crystal	symmetry	case	method	remark	result
a-HfO2/a-InGaZnO4 stack	-	Ga atom (bonded to 3 O at 1.87 to 1.94 Å and 1 In at 2.70 Å; 1.7 Å from the defect's centre; 6.8 Å into the amorphous InGaZnO4 from the interface) at an O vacancy (charge 0; 5.2 Å into the amorphous InGaZnO4 from the interface) in a stack	PBEsol ΔSCF on HSE06 geometries	atoms' shifts narrowly missed their lab check; one small model of the interface	Ga 2p CLS vs. mean BE inside defect-free a-InGaZnO4 -0.25 eV; Ga 2p core-level shift in the initial-state approximation, relative to the average for atoms inside the amorphous InGaZnO4 in the absence of the defect 0.39 eV; core-hole relaxation contribution to the Ga 2p chemical shift vs. the defect-free a-InGaZnO4 interior average -0.64 eV
[CdCl2(OH)(H2O)2]⁻(aq)	-	trigonal-bipyramidal geometry, singlet state	B3LYP-D4/C-PCM with no outer waters	-	highest vibrational wavenumber in the harmonic approximation 3831 cm⁻¹
Hf0.5Zr0.5O2, tetragonal, S.G. P42/nmc, cation sites 6.25% Sc and 3.12% W	-	unstressed, disorder represented by a single Zr15Hf14Sc2WO64 quasirandom cell	r2SCAN+rVV10	-	unit-cell volume per cation site 33.24 Å3
gaseous TiCp(OMe)⁺	-	doublet, cation of: (cyclopentadienyl)(methoxo)titanium	ωB97X-D3(BJ)	-	vibrational zero-point energy 3.446 eV
regular Si-N bond near the interface of nitrided SiO2 on 4H-SiC(11-20)	-	0.8 Å into the 4H-SiC from interface 1, total charge 0, reaction: among the atoms of Si-N + HF, a step that breaks F-H and forms Si-F and N-H	r2SCAN + harmonic transition-state theory	one path at one site in one model; a more direct path may be much lower; only H's modes are counted; no tunnelling; not checked against measurements	hydrogen-to-deuterium isotope effect on the forward reaction rate at 125 °C 2.9; hydrogen-to-deuterium isotope effect on the forward reaction rate at 400 °C 2.1; reverse H/D kinetic isotope effect at 125 °C 3.5; reverse H/D kinetic isotope effect at 400 °C 2.2
m-ZrO2	-	substitutional Be impurity at the Zr site	HSE06 hybrid DFT	this charge state isn't settled	Be–O nearest-neighbour bond length for charge +2 1.66 Å; displacement of Be from the lattice site in charge state +2 0.86 Å; Be–O nearest-neighbour bond length for charge +1 1.61 Å; displacement of Be from the lattice site in charge state +1 1.00 Å; Be–O nearest-neighbour bond length for charge -2 1.54 Å; displacement of Be from the lattice site in charge state -2 1.07 Å
Ag interstitial in a-W2N	-	relaxed from the largest voids, site-averaged	RPBE on r2SCAN geometries	not checked against measurements; a learned potential made the glass; the glass settled further at some sites	formation energy with μ_Ag = E(bulk Ag) 1.51 eV
a-InGaZnO4	-	O atom (neighbours Ga at 1.90 Å (which has 4 O), Ga at 1.90 Å (4 O), Zn at 2.09 Å (4 O), Zn at 2.20 Å (5 O); 2.72 Å from the defect) at an O vacancy (charge +2; the missing O was bonded to 1 Ga and 3 Zn; nearest metals Zn at 2.1 Å, Zn at 2.6 Å, Zn at 2.7 Å, Ga at 2.9 Å and In at 3.5 Å)	HSE06 ΔSCF on r2SCAN geometries	not checked against measurements; a learned potential made the glass; without the cell's charged background, about 0.2 eV higher per unit of positive charge	O 1s binding energy relative to the average for oxygen in the defect-free film 0.30 eV
monoclinic (P21/c) HfO2 with Zr on 50% of cation sites, the dopants filling adjacent cation planes in turn, normal to the polar phase's b axis	-	fully relaxed Hf16Zr16O64 supercell	r2SCAN+rVV10	-	Bader charge of Zr (average) 2.69 e; Bader charge of Hf (average) 2.72 e; Bader charge of O (average) -1.35 e
amorphous In-Ga-Zn-O (In:Ga:Zn = 3:1:1)	-	O vacancy holding one H (charge 0; as H on metal; the missing O was bonded to 2 In, 1 Ga and 1 Zn; nearest metals In at 2.0 Å, In at 2.1 Å, In at 2.5 Å, Zn at 2.6 Å and Ga at 3.2 Å)	HSE06 on r2SCAN geometries	not checked against measurements; a learned potential made the glass; this form is never the stable one in HSE06	overall ESR hyperfine broadening from In, Ga and H nuclei (standard deviation σ) 295.2 mT; RMS field spread σB of the whole In, Ga and H EPR hyperfine pattern about its center of gravity (largest single-nucleus contribution excluded) 144.4 mT; participation ratio (PR) of the spin density as a fraction of a roughly 170-atom cell 0.047
substitutional C at the O site in amorphous Al2O3 between two Mo(110) electrodes	-	within the amorphous Al2O3 layer, d = 7.9 Å from the electrode's outermost plane, interface 1, 3 Al neighbours, 8.9×10¹³ cm^-2	LAK	one site in one model; includes another atom's leaving its site; includes a wider rearrangement of the stack; not checked against measurements	defect formation energy at the Fermi energy of the electrode relative to graphite and O2 molecules 7.94 eV
Ga1 N1	-	complex formed by a substitutional Sc impurity at the Ga site and a N vacancy, M_tot = 1 μ_B at q = +2, M_tot = 0 μ_B at q = +1	r2SCAN meta-GGA	one charge would lose its carrier to a band; such energies were too low in their lab check	Eem^vert (e⁻ capture, initial q = +2) 1.69 eV; vertical excitation energy from the VBM to the defect level, initial charge state +2 0.67 eV
gas-phase dissociative ionization e⁻ + BMe3(NH3) → BMe2(NH3)⁺ + CH3 + 2 e⁻	-	-	PBE0-D3(BJ)//ωB97X-D3(BJ)	not checked against measurements	thermodynamic threshold (T = 0 K) 8.61 eV
amorphous ternary oxide containing gallium and zinc in a mole ratio of 1 to 5	-	O atom (bonded to 1 Ga and 2 Zn; 2.92 Å from the defect) at an O vacancy holding one H (charge -1; as H on metal; the missing O was bonded to 4 Zn; nearest metals Zn at 1.4 Å, Zn at 1.6 Å, Zn at 1.8 Å, Zn at 2.2 Å and Zn at 3.6 Å)	HSE06 on r2SCAN geometries	such values missed their lab check; a learned potential made the glass; metals trap two of the electrons, and in HSE06 such forms are almost never as stable as charge +1; the sign means little, as η is near 1	¹⁷O NMR quadrupolar coupling parameter C_Q -4.95 MHz
Ru	P6_3/mmc	vacancy	DFT (PBEsol)	the same calculation in r2SCAN missed its lab check on diffusion in compounds, but not in pure metals	migration barrier in the basal plane 2.46 eV; basal-plane diffusion activation energy Q, E_f + Em 5.57 eV; activation energy for migration along [001] 2.46 eV; Qc (formation plus migration) 5.57 eV
4H-SiC	-	substitutional Ta impurity at the Si site, quasi-cubic Si site, spin moment 0 μB in charge state +1 and 1 μB in charge state 0	r2SCAN meta-GGA	from an extrapolated curve; such barriers missed their lab check, and real ones can be far lower	Eb,n (classical, CC diagram, q = +1 before capture) 0.02 eV
one Ga interstitial in FSG (SiOF) with 7% F	-	defect charge +1, ensemble average over cells	PBEsol on r2SCAN geometries	not checked against measurements; the glass is a bond-switching model; a lower path may be missing	energy barrier to migrate 10 Å from the most stable site 0.66 eV
Al1 As1	-	interstitial O, in the lowest-lying minimum on its diffusion path	HSE06 hybrid DFT	a rival form or path lies close; not checked against measurements	lowest eigenvalue of the elastic dipole tensor in charge state 0 (positive for lattice expansion) 2.5 eV; second-largest principal component of the elastic dipole tensor for charge state 0 (positive if the defect expands the lattice) 2.9 eV; largest principal value of the elastic dipole tensor in charge state 0 (positive for lattice expansion) 13.3 eV
amorphous ternary oxide containing gallium and zinc in a mole ratio of 1 to 2	-	Zn atom (neighbours O at 1.93, 2.00 and 2.01 Å; H at 1.65 Å; nearest metal Zn at 2.66 Å; 1.65 Å from the defect) at an O vacancy holding one H (charge -1; as H on metal; the missing O was bonded to 2 Ga and 1 Zn; nearest metals Ga at 1.6 Å, Ga at 1.7 Å, Zn at 2.1 Å, Zn at 2.6 Å and Zn at 3.5 Å)	LAK on r2SCAN geometries	such values missed their lab check; a learned potential made the glass; metals trap two of the electrons, and in HSE06 such forms are almost never as stable as charge +1	C_Q(⁶⁷Zn) 19.8 MHz; quadrupolar asymmetry parameter ηQ 0.58
Si(001)-(2×1) with spectator H adatoms and a single Ge atom in the closest equivalent top-layer site without a direct bond to the reaction site	-	reaction Si2H6(g) → SiH3* + SiH3* (dissociative adsorption) at the two atoms of one dimer (bare Si and bare Si), 2.36 nm² surface cell	HSE06-D3(BJ)//r2SCAN+rVV10 with a ωB97M-V cluster correction	not checked against measurements	adsorption energy of the reactant before it reacts (negative values mean binding) -0.52 eV; energy of the product relative to the separated reactants -2.79 eV
electron-impact ion-pair formation from gas-phase GeH2(C2H4) producing GeH2⁻ and C2H4⁺	-	-	CCSD(T)//ωB97X-D3(BJ)	not checked against measurements	thermodynamic threshold (T = 0 K) 10.11 eV
Fe (single atom) / free-standing pristine 1L 1T-PtS2	-	-	HSE06+rVV10 on r2SCAN+rVV10 geometries	not checked against measurements; assumes that the spin changes freely	through-sheet diffusion barrier from the deepest site 1.96 eV
unsupported c-HfO2(111) film (P-43m, 5 cation layers)	-	after adsorption of 4 H2O per 44 Å² on each of the two surfaces	LDA on r2SCAN+rVV10 geometries	not checked against measurements; the film left that phase as it relaxed, and what it became depends on the search; some molecules are loosely bound and turn easily; sensitive to the arrangement of H	unsigned vacuum potential jump ΔV_vac between opposite faces 0.46 eV
an isolated pair of neutral Cd and Pt atoms	-	lowest electronic state found, positive if the Pt end is positive	scalar-relativistic r2SCAN	-	electric dipole moment at an internuclear distance of 1.5 Å 0.24 D; electric dipole moment at an internuclear distance of 1.6 Å -0.52 D; electric dipole moment at an internuclear distance of 1.8 Å -1.63 D; electric dipole moment at an internuclear distance of 2 Å -2.14 D; electric dipole moment at an internuclear distance of 2.2 Å -2.19 D; electric dipole moment at an internuclear distance of 2.4 Å -1.80 D
electron-impact ion-pair formation from gas-phase AuCl2 giving AuCl⁺ and Cl⁻	-	-	CCSD(T)//ωB97X-D3(BJ)	not checked against measurements	thermodynamic threshold (T = 0 K) 9.22 eV
Mg1 O1	-	Mg vacancy, charge 0, spin 1, about D4h symmetry, nucleus: Mg with 6 O at 2.04 to 2.14 Å, 2.14 Å from the atom with the most spin, mean of 8 alike	HSE06 hybrid DFT	HSE06, which gave the structure, may spread the hole too far; the isotropic part lacks core polarization	A_iso(²⁵Mg) 1.14 MHz; dipolar hyperfine constant b(²⁵Mg) with A∥ = a + 2b -0.11 MHz
gas-phase dissociation CoCl2(NCMe)⁺ → CoCl(NCMe)⁺ + Cl	-	NCMe: acetonitrile	ωB97M-V//ωB97X-D3(BJ)	not checked against measurements	reaction energy for dissociation at 0 K 1.57 eV
gaseous FeI(CO)4⁺	-	singlet, cation of: tetracarbonyliodoiron	ωB97X-D3(BJ)	-	vibrational zero-point energy 0.960 eV
Ti(N(CH3)2)2CpN adsorbed on N/Ti-terminated TiN(100)	-	-	RPBE//rev-vdW-DF2	the same calculation in rev-vdW-DF2 missed its lab check	formation energy relative to Ti(s), CH4(g), NH3(g) and H2(g) 10.60 eV
Si–Si bond scission by aqueous HF2⁻ in Si(GeH3)(SiH3)(OH)-SiH3 (SiGe cluster model)	-	microsolvated by 3 extra waters, 1 mol/L etchant, associative route	LC-ωPBE-D3(BJ)/SMD//B3LYP-D4	this method missed its lab check	ΔGRC relative to isolated reactants (T = 25 °C) 22.0 kJ mol⁻¹; ΔG_TS1 vs. isolated reactants (Si–F bond making plus 2 H transfers, T = 25 °C) 61.6 kJ mol⁻¹; free energy of intermediate 1 (adduct) at 25 °C with respect to the separated reactants 52.7 kJ mol⁻¹; Gibbs free energy of the second intermediate (bond cleaved, new group on the central atom) relative to the separated reactants at 25 °C 82.0 kJ mol⁻¹; relative free energy of TS3 (2 H transfers, 25 °C, isolated reactants = 0) 85.3 kJ mol⁻¹; G(product complex) − G(separated reactants) at 25 °C -71.5 kJ mol⁻¹
fourth transition state in the aqueous cleavage of the Si-O bond of SiF3-OSi(NH2)3 (a cluster model of silicon oxynitride) by HF2⁻	-	3 further explicit waters, etchant at 1 mol/L, associative path; at this point: Si-O breaks	B3LYP-D4/C-PCM	-	distance between the central Si and the leaving O 1.669 Å; magnitude of the imaginary wavenumber 86 cm⁻¹
gaseous IrF3(NH2)	-	name: amidotrifluoroiridium	PBE0-D3(BJ)//ωB97X-D3(BJ)	not checked against measurements	IP_vert 10.35 eV; vertical electron affinity (VEA) 2.89 eV; AEA 3.17 eV; vertical detachment energy (VDE) of the anion 3.47 eV